Computed values

Calculations on Zn and Hf co-doped wurtzite AlN (16.7% and 16.7% of cation sites, respectively) ((0001) film, +1% epitaxial strain, one Al₃₂Zn₈Hf₈N₄₈ SQS supercell) with r²SCAN+rVV10 yield an average Born effective charge of N perpendicular to the c axis of -2.67 e and a mean Born dynamical charge of N along [0001] or [001] (c axis) of -2.88 e.
Calculations on Zn and Hf co-doped wurtzite GaN (12.5% and 12.5% of cation sites, respectively) (stress-free, Ga₃₆Zn₆Hf₆N₄₈ SQS supercell, one configuration) with r²SCAN+rVV10 yield an average Born effective charge of N perpendicular to the c axis of -2.70 e and a mean Born dynamical charge of N along [0001] or [001] (c axis) of -2.88 e.
With r²SCAN+rVV10, we obtain for wurtzite Al₀.₇₅Sc₀.₂₅N co-doped with Ti on 8.33% of cation sites and C on 8.33% of anion sites (stress-free, Al₃₂Sc₁₂Ti₄C₄N₄₄ SQS supercell, one configuration) an average Born effective charge of N perpendicular to the c axis of -2.81 e, a mean Born dynamical charge of N along [0001] or [001] (c axis) of -2.97 e, an average Born effective charge of C perpendicular to the c axis of -2.75 e and a mean Born dynamical charge of C along [0001] or [001] (c axis) of -3.59 e.
With r²SCAN+rVV10, we obtain for wurtzite Al0.67Sc0.33N with In on 12.5% of the cation sites (stress-free, one quasi-random Al26Sc16In6N48 cell) an average Born effective charge of N perpendicular to the c axis of -2.78 e and a mean Born dynamical charge of N along [0001] or [001] (c axis) of -2.95 e.
With r²SCAN+rVV10, we obtain for Mg and Ta co-doped wurtzite AlN (16.7% and 8.33% of cation sites, respectively) (stress-free, Al₃₆Mg₈Ta₄N₄₈ SQS supercell, one configuration) an average Born effective charge of N perpendicular to the c axis of -2.56 e and a mean Born dynamical charge of N along [0001] or [001] (c axis) of -2.73 e.
With r²SCAN+rVV10, we obtain for Sr and Sn co-doped wurtzite GaN (4.17% and 4.17% of cation sites, respectively) (stress-free, Ga₄₄Sr₂Sn₂N₄₈ SQS supercell, one configuration) an average Born effective charge of N perpendicular to the c axis of -2.66 e and a mean Born dynamical charge of N along [0001] or [001] (c axis) of -2.80 e.
With r²SCAN+rVV10, we obtain for wz-Al₀.₇₅Sc₀.₂₅N with Zr and compensating vacancies on 12.5% and 4.17% of the cation lattice sites, respectively (stress-free, Al₂₈Sc₁₂Zr₆N₄₈ SQS supercell, one configuration) an average Born effective charge of N perpendicular to the c axis of -2.83 e and a mean Born dynamical charge of N along [0001] or [001] (c axis) of -3.06 e.
With r²SCAN+rVV10, we obtain for Zn and Nb co-doped wurtzite GaN (25% and 12.5% of cation sites, respectively) (stress-free, Ga₃₀Zn₁₂Nb₆N₄₈ SQS supercell, one configuration) an average Born effective charge of N perpendicular to the c axis of -2.72 e and a mean Born dynamical charge of N along [0001] or [001] (c axis) of -2.91 e.
Calculations on wurtzite Al0.75Sc0.25N with B on 8.33% of the cation sites ((0001) film at +1% biaxial strain, one quasi-random Al32Sc12B4N48 cell) with r²SCAN+rVV10 yield an average Born effective charge of N perpendicular to the c axis of -2.69 e and a mean Born dynamical charge of N along [0001] or [001] (c axis) of -2.89 e.
With r²SCAN+rVV10, we obtain for Mg and Si co-doped wurtzite AlN (8.33% and 8.33% of cation sites, respectively) ((0001) film, +3% epitaxial strain, one Al₄₀Mg₄Si₄N₄₈ SQS supercell) an average Born effective charge of N perpendicular to the c axis of -2.54 e and a mean Born dynamical charge of N along [0001] or [001] (c axis) of -2.72 e.
With r²SCAN+rVV10, we obtain for B and Gd co-doped wurtzite AlN (4.17% and 4.17% of cation sites, respectively) (stress-free, Al₄₄B₂Gd₂N₄₈ SQS supercell, one configuration) an average Born effective charge of N perpendicular to the c axis of -2.57 e and a mean Born dynamical charge of N along [0001] or [001] (c axis) of -2.71 e.
With r²SCAN+rVV10, we obtain for Mg and Zr co-doped wurtzite AlN (8.33% and 8.33% of cation sites, respectively) ((0001) film, +2% epitaxial strain, one Al₄₀Mg₄Zr₄N₄₈ SQS supercell) an average Born effective charge of N perpendicular to the c axis of -2.61 e and a mean Born dynamical charge of N along [0001] or [001] (c axis) of -2.84 e.
With r²SCAN+rVV10, we obtain for Ca and Zr co-doped wurtzite AlN (16.7% and 16.7% of cation sites, respectively) (stress-free, Al₃₂Ca₈Zr₈N₄₈ SQS supercell, one configuration) an average Born effective charge of N perpendicular to the c axis of -2.75 e and a mean Born dynamical charge of N along [0001] or [001] (c axis) of -2.87 e.
With r²SCAN+rVV10, we obtain for Be and Si co-doped wurtzite AlN (12.5% and 12.5% of cation sites, respectively) (stress-free, Al₃₆Be₆Si₆N₄₈ SQS supercell, one configuration) an average Born effective charge of N perpendicular to the c axis of -2.52 e and a mean Born dynamical charge of N along [0001] or [001] (c axis) of -2.67 e.
With r²SCAN+rVV10, we obtain for Zn and Hf co-doped wurtzite AlN (8.33% and 8.33% of cation sites, respectively) ((0001) film, +2% epitaxial strain, one Al₄₀Zn₄Hf₄N₄₈ SQS supercell) an average Born effective charge of N perpendicular to the c axis of -2.60 e and a mean Born dynamical charge of N along [0001] or [001] (c axis) of -2.83 e.
Calculations on Li and Si co-doped wurtzite AlN (12.5% and 25% of cation sites, respectively) (stress-free, Al₃₀Si₁₂Li₆N₄₈ SQS supercell, one configuration) with r²SCAN+rVV10 yield an average Born effective charge of N perpendicular to the c axis of -2.50 e and a mean Born dynamical charge of N along [0001] or [001] (c axis) of -2.62 e.
With r²SCAN+rVV10, we obtain for Zn and Zr co-doped wurtzite AlN (8.33% and 8.33% of cation sites, respectively) (stress-free, Al₄₀Zn₄Zr₄N₄₈ SQS supercell, one configuration) an average Born effective charge of N perpendicular to the c axis of -2.62 e and a mean Born dynamical charge of N along [0001] or [001] (c axis) of -2.81 e.
Calculations on Be and Si co-doped wurtzite GaN (16.7% and 16.7% of cation sites, respectively) (stress-free, Ga₃₂Be₈Si₈N₄₈ SQS supercell, one configuration) with r²SCAN+rVV10 yield an average Born effective charge of N perpendicular to the c axis of -2.58 e and a mean Born dynamical charge of N along [0001] or [001] (c axis) of -2.70 e.
With r²SCAN+rVV10, we obtain for wurtzite AlN with Ca on 4.17% of the cation sites and Ti on 4.17% of the cation sites (stress-free, one quasi-random Al44Ca2Ti2N48 cell) an average Born effective charge of N perpendicular to the c axis of -2.57 e and a mean Born dynamical charge of N along [0001] or [001] (c axis) of -2.74 e.
Calculations on w-Ga₀.₇₅Sc₀.₂₅N:In with In at 8.33% of cation sites (stress-free, Ga₃₂Sc₁₂In₄N₄₈ SQS supercell, one configuration) with r²SCAN+rVV10 yield an average Born effective charge of N perpendicular to the c axis of -2.79 e and a mean Born dynamical charge of N along [0001] or [001] (c axis) of -2.93 e.
Calculations on w-Al₀.₆₇Sc₀.₃₃N:B with B at 16.7% of cation sites ((0001) film, -3% epitaxial strain, one Al₂₄Sc₁₆B₈N₄₈ SQS supercell) with r²SCAN+rVV10 yield an average Born effective charge of N perpendicular to the c axis of -2.81 e and a mean Born dynamical charge of N along [0001] or [001] (c axis) of -2.83 e.
Calculations on Mg and Hf co-doped wurtzite GaN (25% and 25% of cation sites, respectively) (stress-free, Ga₂₄Mg₁₂Hf₁₂N₄₈ SQS supercell, one configuration) with r²SCAN+rVV10 yield an average Born effective charge of N perpendicular to the c axis of -2.71 e and a mean Born dynamical charge of N along [0001] or [001] (c axis) of -2.92 e.
Calculations on B and Y co-doped wurtzite AlN (8.33% and 8.33% of cation sites, respectively) (stress-free, Al₄₀B₄Y₄N₄₈ SQS supercell, one configuration) with r²SCAN+rVV10 yield an average Born effective charge of N perpendicular to the c axis of -2.61 e and a mean Born dynamical charge of N along [0001] or [001] (c axis) of -2.75 e.